Ni-site Mn at the (101) twin boundary in NiSi (MnP structure type), Ni-site substitution at the loosest site, GB area per solute 1.01 nm² by DFT (r2SCAN) (remark: not checked against measurements) -> E_seg relative to a substitutional site in bulk NiSi (negative if bound) -0.04 eV